According to rev-vdW-DF2, trigonal Sc2Ge2O5 [No. 164] has a mean electron mass of 0.63 electron masses. According to PBEsol, Cs2SnPbBr3Cl3 [Pmmm] has a mean electron mass of 0.15 electron masses. According to PBE, GaAlP2 [R3m] (+3% biaxial strain in the (11-20) plane) (remark: doubtful) has a mean electron mass of 0.36 electron masses. According to LDA (VWN), hexagonal boron phosphide (BP) [No. 187] (biaxially strained by +2% in the (0001) plane) has a mean electron mass of 0.33 electron masses. Experimentally, unstrained BP (zincblende, F-43m) has an electron mass of 0.67 m_e (300 K). According to r²SCAN, zincblende zinc oxide (+1.8% [001]/[110] shear strain) has a mean electron mass of 0.18 electron masses. In experiments on unstrained ZnO (phase not stated), the electron mass is 0.27 m_e (4 K). According to PBE+D3(BJ), orthorhombic antimony selenide (biaxially strained by +2% in the (100) plane) has a mean electron mass of 0.28 electron masses. In the lab, unstrained Sb2Se3 (Pnma) shows an electron mass of 2.2 m_e. According to PBEsol, tetragonal Ba3PbTi2O9 [No. 99] (at p = 15 GPa) has a mean electron mass of 0.33 electron masses. At the PBEsol level, rhombohedral ordered Na0.5Li0.5NbO3 [No. 146] (+1.5% [0001]/[11-20] shear strain) shows a mean electron mass of 1.16 electron masses. At the PBEsol level, Ca2SbI [P3m1] shows a mean electron mass of 0.66 electron masses. At the PBEsol level, monoclinic CaVAsO6 [No. 8] (biaxially strained by +0.5% in the (001) plane) (remark: doubtful) shows a mean electron mass of 4.56 electron masses. At the r²SCAN level, orthorhombic YSc5N6 [No. 47] (remark: doubtful) shows a mean electron mass of 0.23 electron masses. At the LDA level, HfWO5 [I4mm] shows a mean electron mass of 0.42 electron masses. According to AM05, Ba2InNbO6 [Amm2] has a mean electron mass of 2.37 electron masses. At the PBE+D3(BJ) level, beta-tridymite silica (+1.6% biaxial strain in (10-10), no Poisson relaxation) shows a mean electron mass of 0.58 electron masses. In the lab, SiO2 (amorphous) shows an electron mass of 0.5 m_e (film, tunnelling effective mass, thermally grown thin oxide, Fowler-Nordheim tunnelling). According to optB88-vdW, tetragonal ZrSi3O8 [No. 115] (remark: doubtful) has a mean electron mass of 1.47 electron masses. At the PBEsol level, rhombohedral yttrium indium oxide (YInO3) [No. 161] shows a mean electron mass of 0.38 electron masses.